Computed values

1. Ta2NbCN2 (space group Pm): GGA-PBE d_min(N–first shell) 2.041 angstrom, longest N bond length in the first coordination shell 2.205 angstrom
2. ZnCdCu4O6 (space group Cm): GGA-PBE theoretical density 5.698 g cm⁻³, mean nearest-neighbour (NN) spacing 1.973 angstrom, length of lattice vector a 7.216 angstrom, unit-cell parameter b 5.523 angstrom, c-axis lattice parameter 7.729 angstrom, β angle of the conventional unit cell 92.44 °